substrate-free ZrO2 film 3 cation layers thick, cut parallel to the (111) plane of the monoclinic P21/c crystal, in-plane lattice relaxed, with areas as cut, bare | r2SCAN+rVV10 (remark: the same calculation in HSE06 missed its lab check; the k-mesh can miss a band edge) | depth of the bulk valence band maximum below the average of the two surface vacuum levels 7.24 eV